Computed values

[LDA] Ca5Ag (P4/mmm, tetragonal): theoretical bandgap = 0.0 eV